At the r²SCAN level, a neutral silver vacancy (site 2 of 3) in Sn₃InAg₄Ba₂ (P4̄m2) (vs. pure elements, 30 atoms/cell) shows a formation energy of 0.91 eV. According to r²SCAN, the CuRhTi(110) surface (I4mm) (slab thickness = 4.4 Å) has a surface energy of 1.91 J/m2. At the r²SCAN level, a neutral oxygen vacancy (site 2 of 5) in Lu₂GeSiO₇ (Cm) (vs. pure elements, 33 atoms/cell) shows a formation energy of 6.33 eV. According to r²SCAN, V substituting for Si in AlSiCN (P3m1) (1 in 18) has a lattice constant a of 3.098 Å, a lattice constant c of 5.027 Å, a mean distance from the doped site to its 4 nearest neighbours of 1.940 Å and a change in volume per atom of 0.558 %. At the MS0 level, the GaBP₂(112̄0) surface (P3m1) (slab thickness = 5.2 Å) (remark: doubtful: it includes the strain energy of another functional's geometry) shows a surface energy of 0.71 J/m2. According to HISS, a (10-10) film of FePt2 (about 13 Å thick, with Cr for the outermost Fe) has a net magnetic moment of 1.42 μB/atom. At the r²SCAN+D3(BJ) level, Ag substituting for Cd in CdHg5S6 (P1) (1 in 4) shows a net spin moment of the cell of 1 μB and a largest spin moment on one atom of 0.207 μB. According to PBEsol+DMFT, Al₄Mn₈TiTa₃ (Pm3̄m) has a calculated band gap of 0.00 eV.